Calculated properties

HSE03 gives the (100) surface of Cs2VF4 (I4/mmm) (8.5 Å film) (remark: not the ground state) a maximum atom-resolved spin moment of 2.434 Bohr magnetons.

DFT (LDA) predicts that a neutral aluminum-on-arsenic antisite defect (Al_As) (site 4 of 4) in triclinic Al2Ga3PAs4 (P1) (supercell of 30 atoms) has a maximum atom-resolved spin moment of 0.000 Bohr magnetons.

DFT (r2SCAN) gives a neutral titanium self-interstitial (Ti_i) in cubic rubidium hexafluorotitanate(IV) (supercell of 36 atoms) (remark: doubtful: the run may have ended in a false, metastable or unconverged electronic or spin state) a maximum atom-resolved spin moment of 1.448 Bohr magnetons.

HISS gives the (001) surface plane of monoclinic Ni5Pt6Mn (P2/m) (19.4 Å thick) a maximum atom-resolved spin moment of 4.302 Bohr magnetons.

DFT (r2SCAN) gives lanthanum incorporated on the barium sublattice (La_Ba) (5-fold site) in monoclinic Ba2OFAt (C2/m) (1 out of 12) (remark: doubtful: the result may have an error that comes from the set-up or the analysis) a maximum atom-resolved spin moment of 0.058 Bohr magnetons.

HSE12 predicts that trigonal Ho2CF2 (P-3m1) has a maximum atom-resolved spin moment of 3.976 Bohr magnetons.

r2SCAN+D3(BJ) gives silver incorporated on the tin sublattice (Ag_Sn) in monoclinic SnCaBa2Se4 (P2/m) (1 out of 4) a maximum atom-resolved spin moment of 0.089 Bohr magnetons.

DFT-PBEsol predicts that the (11-20) surface plane of trigonal neodymium oxysulphide (P-3m1) (3.9 Å thick) has a maximum atom-resolved spin moment of 2.819 Bohr magnetons.

hybrid DFT (HSE06) gives the (10-10) surface plane of trigonal AlFeCu2O4 (P-3m1) (9.8 Å thick) a maximum atom-resolved spin moment of 4.130 Bohr magnetons.

DFT-PBEsol gives Al substituting for Si (4-fold site) in PuPt2Si2 (Cmme) (1 in 12) (remark: not the ground state; doubtful: the result may have an error that comes from the set-up or the analysis) a maximum atom-resolved spin moment of 4.924 Bohr magnetons.

TM predicts that a neutral iridium monovacancy (V_Ir) (site 2 of 3) in rhombohedral Ir2K3O6 (R-3) (supercell of 44 atoms) (remark: doubtful: differences from other cells or methods may come from unequal k-meshes, smearings or other settings) has a maximum atom-resolved spin moment of 1.340 Bohr magnetons.

hybrid DFT (HSE06) predicts that RhCoPt2 (R-3m) has a maximum atom-resolved spin moment of 2.307 Bohr magnetons.